We ran r2SCAN+rVV10 on the reaction Si-CH3 + H2S → Si-SH + CH4 of one molecule with one Si-CH3 bond in organosilicate glass (SiCOH) in porous form (methyl:Si = 2:3, cell formula Si27C18O45H54) (in the TS for one 1.84 Å bond picked for low TS energy, with 3 O and 1 C on the attacked Si and 3 H and 1 Si on the leaving C, whose other bonds make 111°, 111° and 111° with the reacting bond) (remark: the glass is a bond-switching model) and found that its Bader charge on Si at the site of attack is 3.14 e, its Bader charge on the leaving C atom is -0.53 e, its q_Bader(S of the molecule) is -0.48 e and its AIM charge on the hydrogen atom being transferred is 0.14 e.

We ran r2SCAN+rVV10 on the reaction Si-Si + CH3OH → Si-OCH3 + H-Si of one molecule with one Si-Si bond in hydrogenated amorphous silicon carbide (SiC:H) with 42% H (modelled as Si40C44H60) (at one 2.38 Å bond picked as typical, with the attacked Si bonded to 3 C and 1 Si, and the leaving Si to 3 C and 1 Si at angles of 97°, 109° and 115° to the bond, with the molecule beside it, before it reacts) (remark: the glass is a bond-switching model) and found that its Bader charge on Si at the site of attack is 2.15 e, its Bader charge on the leaving Si atom is 2.01 e, its q_Bader(O of the molecule) is -1.16 e and its AIM charge on the hydrogen atom being transferred is 0.59 e.

We ran r2SCAN+rVV10 on the reaction Si-O + NH3 → Si-NH2 + H-O of one molecule with one Si-O bond in densified vitreous SiO2 (in the activated complex for reaction at Si in 4-fold O coordination, cleaving a typical 1.61 Å bond to O that links 2 Si at an angle of 148°) (remark: the glass is a bond-switching model; a higher saddle may lie on the way) and found that its Bader charge on Si at the site of attack is 3.21 e, its Bader charge on the leaving O atom is -1.50 e, its q_Bader(N of the molecule) is -1.56 e and its AIM charge on the hydrogen atom being transferred is 0.63 e.

When the reaction Si-O + HCl → Si-Cl + H-O of one molecule with one Si-O bond in amorphous SiOCN with 11 at.% H (Si40O40N18C10H14 model) (at one 1.63 Å bond picked for a low transition state and for a low product, with the attacked Si bonded to 4 O, and the leaving O to 2 Si at an angle of 144° to the bond, at the transition state) is calculated with r2SCAN+rVV10 (remark: the glass is a bond-switching model), the Bader charge on Si at the site of attack is 3.22 e, the Bader charge on the leaving O atom is -1.54 e, the q_Bader(Cl of the molecule) is -0.70 e and the AIM charge on the hydrogen atom being transferred is 0.61 e.

When the reaction Si-O + HBr → Si-Br + H-O of one molecule with one Si-O bond in Si42C10O64 model of amorphous silicon oxycarbide containing 9 at.% carbon and no hydrogen (in the reactant complex for cleavage of one typical Si–O bond (length 1.63 Å, Si–O–Si angle 134°, Si center bound to 4 O, departing O to 2 Si)) is calculated with r2SCAN+rVV10 (remark: the glass is a bond-switching model), the Bader charge on Si at the site of attack is 3.26 e, the Bader charge on the leaving O atom is -1.63 e, the q_Bader(Br of the molecule) is -0.16 e and the AIM charge on the hydrogen atom being transferred is 0.19 e.

When the reaction Si-C + H2 → Si-H + H-C of one molecule with one Si-C bond in a-SiCN:H (21 at.% H, Si46N32C26H28) (at one 1.9 Å bond picked for a low product, with the attacked Si bonded to 2 N and 2 C, and the leaving C to 3 Si at angles of 110° and 117° to the bond, in the product) is calculated with r2SCAN+rVV10 (remark: the glass is a bond-switching model; other bonds change too), the Bader charge on Si at the site of attack is 2.90 e, the Bader charge on the leaving C atom is -2.04 e, the Bader charge on the attacking H atom of the molecule is -0.70 e and the AIM charge on the hydrogen atom being transferred is 0.04 e.

We ran r2SCAN+rVV10 on the reaction Si-N + HBr → Si-Br + H-N of one molecule with one Si-N bond in amorphous Hf2Si2O5N2 (at one 1.69 Å bond picked for a low transition state, with the attacked Si bonded to 3 O and 1 N, and the leaving N to 1 Si and 3 Hf at angles of 95°, 97° and 138° to the bond, before the molecule comes) (remark: a learned potential made the glass) and found that its Bader charge on Si at the site of attack is 3.18 e and its Bader charge on the leaving N atom is -1.96 e.